transition-state theory on rev-vdW-DF2//r2SCAN+rVV10 gives the reaction AlMe3 → AlMe2* + Me* (AlMe3 = trimethylaluminium) on amorphous Al2O3 with 7.2 OH/nm² (at a gas pressure of 10 Pa, in a 1.11 nm² simulation cell) (remark: this method missed its lab check on sticking probabilities; includes a surface proton's move; one patch of a glass that a learned potential made; other bonds change too; the slab has a lower form; with estimated vibrations) a log10[k(250 °C)/s⁻¹] for the adsorbed precursor state reacting of 6.6.

transition-state theory on rev-vdW-DF2//r2SCAN+rVV10 predicts that the reaction O-[C4H12NSi]* + RuCp2 → O-Ru(C5H5)* + [C4H12NSi]C5H5 (RuCp2 = bis(cyclopentadienyl)ruthenium) at a full inhibitor layer of bis(dimethylamino)dimethylsilane (bound by SiMe2(NMe2)2 + H* → SiC4H12N* + C2H7N; 2.1 per nm²), less one molecule per cell, on amorphous SiO2 with 4.1 OH per nm² (1.45 nm² cell, gas at 10 Pa) (remark: not checked against measurements; a higher saddle may lie on the way; from a constrained structure, not a true saddle; one patch of a glass that a learned potential made; the reference layer relaxed to a lower form; the slab has a lower form; with estimated vibrations) has a log10[k(250 °C)/s⁻¹] for the adsorbed precursor state reacting of -22.8.

transition-state theory on rev-vdW-DF2//r2SCAN+rVV10 predicts that the reaction HfCp2Me2 → Hf(C5H5)2Me* + Me* (HfCp2Me2 = bis(cyclopentadienyl)dimethylhafnium) at a full inhibitor layer of ethanol (bound by EtOH → C2H5O* + ½ H2; 6.7 per nm²) on bare W(110) (1.48 nm² cell, gas at 10 Pa) (remark: not checked against measurements; its electronic state is in doubt; the inhibitors move aside, over an unknown barrier; with estimated vibrations) has a log10[k(250 °C)/s⁻¹] for the adsorbed precursor state reacting of -23.5.

transition-state theory on rev-vdW-DF2//r2SCAN+rVV10 predicts that the reaction [S]* + HfCl4 → Cl* + [S]HfCl3* at a full inhibitor layer of benzenethiol (bound by PhSH → C6H5* + S* + ½ H2; 1.9 per nm²) on bare (0001) face of ruthenium (at a gas pressure of 10 Pa, in a 1.57 nm² simulation cell) (remark: not checked against measurements; an unconfirmed saddle; with estimated vibrations) has a log10[k(250 °C)/s⁻¹] for the adsorbed precursor state reacting of 8.7.

transition-state theory on rev-vdW-DF2//r2SCAN+rVV10 predicts that the reaction Hf(NO3)4 → Hf(NO3)3* + NO3* on amorphous WO3 surface bearing 4.1 OH groups per square nanometer, a model of the native oxide on W metal (at a gas pressure of 10 Pa, in a 1.46 nm² simulation cell) (remark: this method missed its lab check on sticking probabilities; one patch of a glass that a learned potential made; the saddle covers only part of the step; with estimated vibrations) has a log10[k(250 °C)/s⁻¹] for the adsorbed precursor state reacting of 7.1.

transition-state theory on rev-vdW-DF2//r2SCAN+rVV10 gives the reaction HfCp2Me2 → Hf(C5H5)2Me* + Me* (HfCp2Me2 = bis(cyclopentadienyl)dimethylhafnium) on amorphous HfO2 with 6.7 OH/nm² (at a gas pressure of 10 Pa, in a 1.19 nm² simulation cell) (remark: this method missed its lab check on sticking probabilities; a lower path may exist; one patch of a glass that a learned potential made; with estimated vibrations) a log10[k(250 °C)/s⁻¹] for the adsorbed precursor state reacting of -1.9.

transition-state theory on optB88-vdW//r2SCAN+rVV10 predicts that the reaction O-[C4H12NSi]* + HfCl4 → O-HfCl3* + [C4H12NSi]Cl at a full inhibitor layer of bis(dimethylamino)dimethylsilane (bound by SiMe2(NMe2)2 + H* → SiC4H12N* + C2H7N; 2.0 per nm²) on β-Si3N4(0001) with 6.0 OH/nm² and 6.0 NH/nm² (at a gas pressure of 10 Pa, in a 1.50 nm² simulation cell) (remark: not checked against measurements; the slab has a lower form; with estimated vibrations) has a log10[k(250 °C)/s⁻¹] for the adsorbed precursor state reacting of -10.2.

transition-state theory on rev-vdW-DF2//r2SCAN+rVV10 predicts that the reaction [C5HF6O2]* + Ru(tmm)(CO)3 → [C5HF6O2]Ru(tmm)(CO)2* + CO (Ru(tmm)(CO)3 = tricarbonyl(trimethylenemethane)ruthenium) at a full inhibitor layer of hexafluoroacetylacetone (enol) (bound by Hhfac → C5HO2F6* + ½ H2; 2.8 per nm²) on bare TiN(100) slab (at a gas pressure of 10 Pa, in a 1.78 nm² simulation cell) (remark: not checked against measurements; from a constrained structure, not a true saddle; its electronic state is in doubt; with estimated vibrations) has a log10[k(250 °C)/s⁻¹] for the adsorbed precursor state reacting of -47.2.

transition-state theory on optB88-vdW//r2SCAN+rVV10 predicts that the reaction PCl3 → PCl2* + Cl* (opening one of the surface's Si-Si bonds) on H/Si(110) (1 H on each first-layer Si) (at a gas pressure of 10 Pa, in a 1.25 nm² simulation cell) (remark: r2SCAN+rVV10 missed its lab check on sticking probabilities; with estimated vibrations) has a log10[k(250 °C)/s⁻¹] for the adsorbed precursor state reacting of -7.9.